With r2SCAN meta-GGA, we obtain for TiWCo5Pt intermetallic in Pmm2, no. 25 a crystal density of 12.62 g cm⁻³, an avg. NN distance r_NN of 2.504 Å, a lattice constant a of 3.581 Å, a cell length b of 3.642 Å, a unit-cell parameter c of 7.280 Å and an average of the 12 shortest interatomic distances from the W site of 2.551 Å.